First-principles data

Q: What does ωB97M-V/SMD//B3LYP-D4 with no outer waters give for the [In(C4H5O4)(OH)(H2O)4]⁺ cation in water (octahedral, singlet, ligand bound by 1 carboxyl O, protonated at carboxyl O; ligand, in any protonation state: succinate)?
A: The energy of the highest occupied molecular orbital is -10.486 eV, the LUMO energy (may be a diffuse state) is 0.105 eV, the Gibbs energy of solvation in a continuum solvent is -423.1 kJ mol⁻¹ and the dipole moment about the center of mass is 17.38 D.

Task: estimate the ωB97M-V/SMD//B3LYP-D4 with no outer waters result for aqueous [Ag(C2H7NO)(H2O)]⁺ (distorted T-shaped, singlet, ligand bound by 1 alcohol OH and 1 amine N, protonated at coordinated alcohol O; ligand, in any protonation state: ethanolamine).
Answer: energy of the highest occupied molecular orbital -9.568 eV, LUMO energy (may be a diffuse state) 0.450 eV, Gibbs energy of solvation in a continuum solvent -253.5 kJ mol⁻¹ and dipole moment about the center of mass 1.20 D

Task: estimate the ωB97M-V/SMD//B3LYP-D4 with no outer waters result for [WO2(C3H3O4)2(H2O)](aq) (distorted octahedral, singlet, ligand bound by 3 carboxyl O, protonated at carboxyl O ×2; ligand, in any protonation state: malonate).
Answer: energy of the highest occupied molecular orbital -10.920 eV, LUMO energy (may be a diffuse state) 0.206 eV, Gibbs energy of solvation in a continuum solvent -212.1 kJ mol⁻¹ and dipole moment 19.04 D

Q: What does ωB97M-V/SMD//B3LYP-D4 with no outer waters give for aqueous [Al(C6H5O7)(H2O)3] (octahedral, singlet, ligand bound by 1 alcohol O and 2 carboxyl O, protonated at carboxyl O; ligand, in any protonation state: citrate)?
A: The energy of the highest occupied molecular orbital is -9.744 eV, the LUMO energy (may be a diffuse state) is 0.502 eV, the Gibbs energy of solvation in a continuum solvent is -323.4 kJ mol⁻¹ and the dipole moment is 25.64 D.

Q: What does ωB97M-V/SMD//B3LYP-D4 with no outer waters give for [CuF(H2O)2](aq) (T-shaped, singlet)?
A: The energy of the highest occupied molecular orbital is -8.600 eV, the LUMO energy (may be a diffuse state) is 0.575 eV, the Gibbs energy of solvation in a continuum solvent is -120.1 kJ mol⁻¹ and the dipole moment is 9.45 D.

Task: estimate the ωB97M-V/SMD//B3LYP-D4 with no outer waters result for [Mn(HO2)2(H2O2)(OH)(H2O)2](aq) (octahedral, quintet, ligand bound by 2 O and 1 OH, protonated at O ×3 and coordinated O; ligand, in any protonation state: peroxide).
Answer: energy of the highest occupied molecular orbital -9.423 eV, LUMO energy (may be a diffuse state) -0.311 eV, Gibbs energy of solvation in a continuum solvent -179.8 kJ mol⁻¹ and dipole moment 11.47 D

Task: estimate the ωB97M-V/SMD//B3LYP-D4 with no outer waters result for [Ru(C5H8NO2)(H2O)4]²⁺(aq) (octahedral, doublet, ligand bound by 1 amine N and 1 carboxyl O; ligand, in any protonation state: L-prolinate).
Answer: energy of the highest occupied molecular orbital -9.936 eV, LUMO energy (may be a diffuse state) -1.322 eV, Gibbs energy of solvation in a continuum solvent -990.8 kJ mol⁻¹ and dipole moment about the center of mass 21.41 D

Q: What does ωB97M-V/SMD//B3LYP-D4 with no outer waters give for the [Sn(C6H5N3)(OH)(H2O)2]⁺ cation in water (distorted seesaw, singlet, ligand bound by 1 ring N, protonated at ring N; ligand, in any protonation state: benzotriazole)?
A: The energy of the highest occupied molecular orbital is -9.276 eV, the LUMO energy (may be a diffuse state) is 0.060 eV, the Gibbs energy of solvation in a continuum solvent is -271.1 kJ mol⁻¹ and the dipole moment about the center of mass is 5.77 D.

Q: What does ωB97M-V/SMD//B3LYP-D4 with no outer waters give for [Pt(NH3)2(H2O)2]²⁺(aq) (singlet square-planar complex)?
A: The energy of the highest occupied molecular orbital is -9.982 eV, the LUMO energy (may be a diffuse state) is 0.560 eV, the Gibbs energy of solvation in a continuum solvent is -908.4 kJ mol⁻¹ and the dipole moment about the center of mass is 0.51 D.

Q: What does ωB97M-V/SMD//B3LYP-D4 with no outer waters give for aqueous [In(H2NSO3)(H2O)5]²⁺ (octahedral, singlet, ligand bound by 1 amide N; ligand, in any protonation state: sulfamate)?
A: The energy of the highest occupied molecular orbital is -10.984 eV, the LUMO energy (may be a diffuse state) is -0.165 eV, the Gibbs energy of solvation in a continuum solvent is -1133.4 kJ mol⁻¹ and the dipole moment about the center of mass is 27.39 D.

Task: estimate the ωB97M-V/SMD//B3LYP-D4 with no outer waters result for C6H5NO2(aq) (singlet, protonated at ring N; ligand, in any protonation state: picolinate).
Answer: energy of the highest occupied molecular orbital -10.221 eV, LUMO energy (may be a diffuse state) -0.222 eV, Gibbs energy of solvation in a continuum solvent -129.1 kJ mol⁻¹ and dipole moment 16.20 D

Q: What does ωB97M-V/SMD//B3LYP-D4 with no outer waters give for [In(CN)(H2O)6]²⁺(aq) (pentagonal bipyramidal, singlet, ligand bound by 1 C; ligand, in any protonation state: cyanide)?
A: The energy of the highest occupied molecular orbital is -12.099 eV, the LUMO energy (may be a diffuse state) is 0.075 eV, the Gibbs energy of solvation in a continuum solvent is -1032.9 kJ mol⁻¹ and the dipole moment about the center of mass is 16.87 D.

Q: What does ωB97M-V/SMD//B3LYP-D4 with no outer waters give for SO4(2−) (solvent: water) (singlet; ligand, in any protonation state: sulfate)?
A: The energy of the highest occupied molecular orbital is -9.054 eV, the LUMO energy (may be a diffuse state) is 1.174 eV, the Gibbs energy of solvation in a continuum solvent is -984.4 kJ mol⁻¹ and the dipole moment about the center of mass is 0.01 D.

Task: estimate the ωB97M-V/SMD//B3LYP-D4 with no outer waters result for [MoOF3(OH)(H2O)](aq) (distorted octahedral singlet complex).
Answer: energy of the highest occupied molecular orbital -12.228 eV, LUMO energy (may be a diffuse state) -1.544 eV, Gibbs energy of solvation in a continuum solvent -90.0 kJ mol⁻¹ and dipole moment 8.76 D

Q: What does ωB97M-V/SMD//B3LYP-D4 with no outer waters give for [NbO(C2H3O2)(OH)2(H2O)](aq) (distorted octahedral, singlet, ligand bound by 2 carboxyl O; ligand, in any protonation state: acetate)?
A: The energy of the highest occupied molecular orbital is -11.207 eV, the LUMO energy (may be a diffuse state) is 0.714 eV, the Gibbs energy of solvation in a continuum solvent is -95.2 kJ mol⁻¹ and the dipole moment is 5.18 D.

Q: What does ωB97M-V/SMD//B3LYP-D4 with no outer waters give for aqueous [Au(C2O4)(OH)]²⁻ (linear, singlet, ligand bound by 1 carboxyl O; ligand, in any protonation state: oxalate)?
A: The energy of the highest occupied molecular orbital is -9.149 eV, the LUMO energy (may be a diffuse state) is 1.071 eV, the Gibbs energy of solvation in a continuum solvent is -801.8 kJ mol⁻¹ and the dipole moment about the center of mass is 17.46 D.

Q: What does ωB97M-V/SMD//B3LYP-D4 with no outer waters give for aqueous [In(NH3)(H2O)5]³⁺ (octahedral, singlet)?
A: The energy of the highest occupied molecular orbital is -12.706 eV, the LUMO energy (may be a diffuse state) is -0.199 eV, the Gibbs energy of solvation in a continuum solvent is -1935.2 kJ mol⁻¹ and the dipole moment about the center of mass is 4.77 D.

Task: estimate the ωB97M-V/SMD//B3LYP-D4 with no outer waters result for aqueous [CeF(H2O)7]³⁺ (square antiprismatic, singlet).
Answer: energy of the highest occupied molecular orbital -12.682 eV, LUMO energy (may be a diffuse state) -3.069 eV, Gibbs energy of solvation in a continuum solvent -1959.4 kJ mol⁻¹ and dipole moment about the center of mass 14.67 D

Task: estimate the ωB97M-V/SMD//B3LYP-D4 with no outer waters result for [Sr(NH3)(H2O)8]²⁺(aq) (tricapped trigonal prismatic, singlet).
Answer: energy of the highest occupied molecular orbital -10.934 eV, LUMO energy (may be a diffuse state) 0.258 eV, Gibbs energy of solvation in a continuum solvent -794.2 kJ mol⁻¹ and dipole moment about the center of mass 3.07 D

Q: What does ωB97M-V/SMD//B3LYP-D4 with no outer waters give for [Ir(NH3)6]3+ in water (octahedral coordination, spin singlet)?
A: The energy of the highest occupied molecular orbital is -10.114 eV, the LUMO energy (may be a diffuse state) is 0.637 eV, the Gibbs energy of solvation in a continuum solvent is -1794.3 kJ mol⁻¹ and the dipole moment about the center of mass is 0.16 D.

Q: What does ωB97M-V/SMD//B3LYP-D4 with no outer waters give for aqueous [SnF2(OH)2]²⁻ (seesaw, singlet)?
A: The energy of the highest occupied molecular orbital is -7.802 eV, the LUMO energy (may be a diffuse state) is 1.152 eV, the Gibbs energy of solvation in a continuum solvent is -893.1 kJ mol⁻¹ and the dipole moment about the center of mass is 6.06 D.

Q: What does ωB97M-V/SMD//B3LYP-D4 with no outer waters give for [Ru(H2O)6]²⁺(aq) (octahedral coordination, spin singlet)?
A: The energy of the highest occupied molecular orbital is -8.436 eV, the LUMO energy (may be a diffuse state) is 0.302 eV, the Gibbs energy of solvation in a continuum solvent is -910.0 kJ mol⁻¹ and the dipole moment about the center of mass is 0.05 D.

Q: What does ωB97M-V/SMD//B3LYP-D4 with no outer waters give for the [Co(HO2)(H2O)5]⁺ cation in water (octahedral, quartet, ligand bound by 1 O, protonated at O; ligand, in any protonation state: peroxide)?
A: The energy of the highest occupied molecular orbital is -9.130 eV, the LUMO energy (may be a diffuse state) is 0.480 eV, the Gibbs energy of solvation in a continuum solvent is -349.9 kJ mol⁻¹ and the dipole moment about the center of mass is 8.76 D.

Task: estimate the ωB97M-V/SMD//B3LYP-D4 with no outer waters result for [Ti(OH)(H2O)5]3+ in water (octahedral coordination, spin singlet).
Answer: energy of the highest occupied molecular orbital -13.254 eV, LUMO energy (may be a diffuse state) -1.678 eV, Gibbs energy of solvation in a continuum solvent -1977.2 kJ mol⁻¹ and dipole moment about the center of mass 4.73 D